{"formula": "NiSc7Br12", "sg": "R-3", "xc": "r²SCAN+rVV10", "remark": "the magnetic order is undecided", "largest atomic moment [μB]": 0.50, "magnetisation [T]": 0.02, "lead of parallel spins over the best other order [meV per magnetic atom]": 1}
{"formula": "Ti₃Zn", "sg": "P6₃/mmc", "xc": "r2SCAN", "remark": "the magnetic order is undecided", "largest atomic moment [μB]": 0.66, "magnetisation [T]": 0.18, "size of the spin polarisation at Fermi level [%]": 53, "lead of parallel spins over the best other order [meV per magnetic atom]": 2}